First-principles data

With DFT (r2SCAN), we obtain for Er3Pt4 (space group R-3) a formation enthalpy of -1.38 eV per atom.